Calculated properties

Task: estimate the HSE06 result for Se-site CO substitutional in a freestanding trigonal-prismatic (2H) MoSe2 monolayer (remark: not checked against measurements).
Answer: formation energy when neutral (from graphite, O2 gas and solid Se) 1.19 eV